- tin(II) tetrafluoroborate (Sn(BF4)2) in Fm-3m: HSE06+D3 enthalpy of formation -2.81 eV per atom
- La4O in Pm-3m: r2SCAN+rVV10 enthalpy of formation -1.23 eV per atom
- DyLu3Hg4 in Im-3m: DFT (r2SCAN) enthalpy of formation -0.54 eV per atom
- NaCoPtO4 in Imma: DFT (r2SCAN) enthalpy of formation -1.21 eV per atom
- monoclinic molybdenum dioxide in P21/c: DFT (r2SCAN) enthalpy of formation -1.91 eV per atom; vs experiment: formation enthalpy -590 kJ/mol (monoclinic, 298 K)
- MgZn7O8 in P3m1: hybrid DFT (HSE06) enthalpy of formation -1.69 eV per atom
- mercury telluride (HgTe) in P-3m1: r2SCAN+rVV10 enthalpy of formation -0.06 eV per atom; vs experiment: HgTe (F-43m): formation enthalpy -7.6 kcal/mol (298 K)
- TiSiTe in P4/nmm: r2SCAN+D4 enthalpy of formation -0.70 eV per atom
- Nb3Re in Pm-3n: DFT (r2SCAN) enthalpy of formation -0.16 eV per atom
- Sn3IrF3 in R3m: r2SCAN+rVV10 enthalpy of formation -1.75 eV per atom
- Cd3In2Si2P4S4 in P-4: DFT (r2SCAN) enthalpy of formation -0.53 eV per atom
- bismuth pyrotitanate (Bi2Ti2O7) in P212121: r2SCAN+U enthalpy of formation -2.44 eV per atom
- Sn2Ta2O9 in C2/c: DFT (r2SCAN) enthalpy of formation -2.52 eV per atom
- Ca2TiSnSi2O10 in P-1: hybrid DFT (HSE06) enthalpy of formation -2.88 eV per atom
- Nb3V2O6 in R3: r2SCAN+U enthalpy of formation -2.41 eV per atom
- K5Cu3O4 in Cmcm: r2SCAN+U enthalpy of formation -1.16 eV per atom
- Pb4CuSe4I in P3m1: HSEsol enthalpy of formation -0.53 eV per atom
- Be2Mn2Al3Ir5Se16 in P2/m: DFT (r2SCAN) enthalpy of formation -0.67 eV per atom
- K2TlGaSn4 in Cc: DFT (r2SCAN) enthalpy of formation -0.22 eV per atom
- Cr2Nb8Mo4O7 in P4/mmm: DFT (r2SCAN) enthalpy of formation -1.41 eV per atom
- spinel cobalt gallate: DFT (r2SCAN) enthalpy of formation -1.84 eV per atom
- Zr3Mo3SiC5 in R3m: DFT (r2SCAN) enthalpy of formation -0.58 eV per atom
- Ge5As4P25 in P-1: r2SCAN+rVV10 enthalpy of formation 0.00 eV per atom
- Ag2Hg2AsI2Br in P-4m2: DFT (r2SCAN) enthalpy of formation -0.25 eV per atom
- YTc2 in P41212: DFT (r2SCAN) enthalpy of formation -0.14 eV per atom
- V3O8 in Cmmm: DFT (r2SCAN) enthalpy of formation -2.16 eV per atom
- CuBS2 in Pna21: DFT (r2SCAN) enthalpy of formation -0.44 eV per atom
- Ag2GaAlTe4 in I-42m: DFT (r2SCAN) enthalpy of formation -0.36 eV per atom
- chalcopyrite beryllium silicon nitride in I-42d: DFT (r2SCAN) enthalpy of formation -1.40 eV per atom
- Ba2BiCdO6 in I4/m: DFT (r2SCAN) enthalpy of formation -1.84 eV per atom
- Li3ScTiV3Co5Ge5 in P1: r2SCAN+rVV10 enthalpy of formation -0.42 eV per atom
- Pb2MoO4 in Pc: r2SCAN+U enthalpy of formation -1.58 eV per atom